With r²SCAN+rVV10, we obtain for Rb2H4TeO6 in C2/c an avg. Bader vol. (Rb) of 27.4 Å3, an avg. Bader vol. (H) of 1.6 Å3, an avg. Bader vol. (Te) of 8.7 Å3 and an avg. Bader vol. (O) of 17.0 Å3.
Calculations on Al7Mn3Sc3Si5 in P63/mmc with r²SCAN yield an avg. Bader vol. (Sc) of 10.7 Å3, an avg. Bader vol. (Mn) of 16.5 Å3, an avg. Bader vol. (Al) of 13.0 Å3 and an avg. Bader vol. (Si) of 18.3 Å3.
With r²SCAN+rVV10, we obtain for ZnBaOTe in P3m1 an avg. Bader vol. (Ba) of 27.2 Å3, an avg. Bader vol. (Zn) of 14.8 Å3, an avg. Bader vol. (O) of 17.0 Å3 and an avg. Bader vol. (Te) of 41.8 Å3.
Calculations on Ca3P2 in C2/m with r²SCAN+rVV10 yield an avg. Bader vol. (Ca) of 15.4 Å3 and an avg. Bader vol. (P) of 44.2 Å3.
With r²SCAN, we obtain for AuLa2P2O in C2/m an avg. Bader vol. (La) of 20.3 Å3, an avg. Bader vol. (Au) of 24.5 Å3, an avg. Bader vol. (P) of 24.1 Å3 and an avg. Bader vol. (O) of 13.9 Å3.
Calculations on argyrodite Ag7PS6 with r²SCAN yield an avg. Bader vol. (Ag) of 19.6 Å3, an avg. Bader vol. (P) of 10.5 Å3 and an avg. Bader vol. (S) of 22.7 Å3.
Calculations on In2TlF4 in P1 with r²SCAN yield an avg. Bader vol. (Tl) of 28.3 Å3, an avg. Bader vol. (In) of 22.0 Å3 and an avg. Bader vol. (F) of 15.0 Å3.
With r²SCAN, we obtain for SnAu3Sr2 in Imm2 an avg. Bader vol. (Sr) of 20.3 Å3, an avg. Bader vol. (Au) of 31.5 Å3 and an avg. Bader vol. (Sn) of 31.6 Å3.
Calculations on Sn2CuCoZr2 in P3m1 with r²SCAN yield an avg. Bader vol. (Zr) of 15.4 Å3, an avg. Bader vol. (Co) of 16.8 Å3, an avg. Bader vol. (Cu) of 16.5 Å3 and an avg. Bader vol. (Sn) of 24.0 Å3.
Calculations on Mg16InAl12 in Cm with r²SCAN yield an avg. Bader vol. (Mg) of 8.2 Å3, an avg. Bader vol. (In) of 35.0 Å3 and an avg. Bader vol. (Al) of 33.9 Å3.
With r²SCAN, we obtain for Ag2PtPdBa8 in P2/m an avg. Bader vol. (Ba) of 45.1 Å3, an avg. Bader vol. (Pd) of 50.4 Å3, an avg. Bader vol. (Pt) of 50.7 Å3 and an avg. Bader vol. (Ag) of 57.2 Å3.
With r²SCAN, we obtain for Rb2Pt(CO3)2 in C2/m an avg. Bader vol. (Rb) of 26.0 Å3, an avg. Bader vol. (Pt) of 22.3 Å3, an avg. Bader vol. (C) of 3.1 Å3 and an avg. Bader vol. (O) of 15.0 Å3.